First-principles data

Task: estimate the r2SCAN result for orthorhombic Au₄SSe (#38).
Answer: calculated minimum direct band gap 0.244 eV

Q: What does RPBE give for LiPd7 (Fm-3m)?
A: The calculated energy band gap is 0.00 eV.